Sc6Bi2SbS3 (C2/m) (-1.6% uniaxial deformation along [010]) was studied in r²SCAN+D3(BJ)-ATM+SOC, where its mean atomic volume equals 21.2 Å³/atom.